Simulation summary

DFT (r2SCAN) predicts that Pd3Pt4Sn (space group Pmma) has a lightness in the CIE L*a*b* color space of 84, a CIELAB red-green coordinate a* of 0.00, a CIE 1976 b* coordinate of 6 and a C* of 6.
DFT (r2SCAN) gives YAuGa (space group P6_3/mmc) a lightness in the CIE L*a*b* color space of 76, a CIELAB red-green coordinate a* of 0.00, a CIE 1976 b* coordinate of 14 and a C* of 14.
DFT (r2SCAN) predicts that Li3Pd (space group Fm-3m) has a lightness in the CIE L*a*b* color space of 85, a CIELAB red-green coordinate a* of 1, a CIE 1976 b* coordinate of 8 and a C* of 8.
r2SCAN+rVV10 predicts that 1T-Ta2CS2 has a lightness in the CIE L*a*b* color space of 59, a CIELAB red-green coordinate a* of -2, a CIE 1976 b* coordinate of -9 and a C* of 10.
DFT (r2SCAN) predicts that Ba2SbO2Se2 (space group I4/mmm) has a lightness in the CIE L*a*b* color space of 53, a CIELAB red-green coordinate a* of 5, a CIE 1976 b* coordinate of -6 and a C* of 8.
DFT (r2SCAN) gives SrMg3Zn2 (space group P6/mmm) a lightness in the CIE L*a*b* color space of 89, a CIELAB red-green coordinate a* of 3, a CIE 1976 b* coordinate of 2 and a C* of 3.
DFT (r2SCAN) predicts that Pd6Bi (space group R-3m) has a lightness in the CIE L*a*b* color space of 81, a CIELAB red-green coordinate a* of 2, a CIE 1976 b* coordinate of 4 and a C* of 4.
DFT (r2SCAN) predicts that CaIr2Al10 (space group Cmcm) has a lightness in the CIE L*a*b* color space of 82, a CIELAB red-green coordinate a* of -1, a CIE 1976 b* coordinate of -1 and a C* of 1.
DFT (r2SCAN) predicts that HfRhPtAu (space group I-4m2) has a lightness in the CIE L*a*b* color space of 75, a CIELAB red-green coordinate a* of 3, a CIE 1976 b* coordinate of -6 and a C* of 7.
DFT (r2SCAN) gives YHf4Rh5 (space group P4/mmm) a lightness in the CIE L*a*b* color space of 71, a CIELAB red-green coordinate a* of 2, a CIE 1976 b* coordinate of 11 and a C* of 11.
DFT (r2SCAN) gives Sc6Mg7 (space group R-3m) a lightness in the CIE L*a*b* color space of 77, a CIELAB red-green coordinate a* of 1, a CIE 1976 b* coordinate of 8 and a C* of 8.
DFT (r2SCAN) gives ZrIrPtZn (space group I-4m2) a lightness in the CIE L*a*b* color space of 77, a CIELAB red-green coordinate a* of 0.00, a CIE 1976 b* coordinate of -2 and a C* of 2.
r2SCAN+rVV10 predicts that Sr2ScHfAs4 (space group P2/m) has a lightness in the CIE L*a*b* color space of 67, a CIELAB red-green coordinate a* of -4, a CIE 1976 b* coordinate of 7 and a C* of 8.
DFT (r2SCAN) predicts that Y2AgGa (space group Amm2) has a lightness in the CIE L*a*b* color space of 78, a CIELAB red-green coordinate a* of -2, a CIE 1976 b* coordinate of 15 and a C* of 15.
DFT (r2SCAN) gives La3Pt4 (space group R-3) a lightness in the CIE L*a*b* color space of 76, a CIELAB red-green coordinate a* of 2, a CIE 1976 b* coordinate of 4 and a C* of 4.
DFT (r2SCAN) gives Y2ScRu5B2 (space group P4/mbm) a lightness in the CIE L*a*b* color space of 71, a CIELAB red-green coordinate a* of 10, a CIE 1976 b* coordinate of 1 and a C* of 10.
DFT (r2SCAN) predicts that UAuGe (space group P6_3/mmc) has a lightness in the CIE L*a*b* color space of 76, a CIELAB red-green coordinate a* of -1, a CIE 1976 b* coordinate of 5 and a C* of 5.
r2SCAN+rVV10 gives TlAuSnTe2 (space group P2/c) a lightness in the CIE L*a*b* color space of 75, a CIELAB red-green coordinate a* of -1, a CIE 1976 b* coordinate of -1 and a C* of 1.
DFT (r2SCAN) gives TmCuSb2 (space group P4/nmm) a lightness in the CIE L*a*b* color space of 75, a CIELAB red-green coordinate a* of 2, a CIE 1976 b* coordinate of 0.00 and a C* of 2.
DFT (r2SCAN) predicts that RhPtCu (space group P3m1) has a lightness in the CIE L*a*b* color space of 87, a CIELAB red-green coordinate a* of 1, a CIE 1976 b* coordinate of 3 and a C* of 3.
DFT (r2SCAN) predicts that Pd2Au3In2 (space group C2/m) has a lightness in the CIE L*a*b* color space of 79, a CIELAB red-green coordinate a* of 5, a CIE 1976 b* coordinate of 6 and a C* of 8.
DFT (r2SCAN) predicts that Sr2PdZn3Sn4 (space group P-4m2) has a lightness in the CIE L*a*b* color space of 77, a CIELAB red-green coordinate a* of -4, a CIE 1976 b* coordinate of -3 and a C* of 5.
DFT (r2SCAN) predicts that HfAu3Al (space group Pm-3m) has a lightness in the CIE L*a*b* color space of 78, a CIELAB red-green coordinate a* of 2, a CIE 1976 b* coordinate of 16 and a C* of 16.
DFT (r2SCAN) gives Y12Pd5In (space group Immm) a lightness in the CIE L*a*b* color space of 79, a CIELAB red-green coordinate a* of -1, a CIE 1976 b* coordinate of 5 and a C* of 5.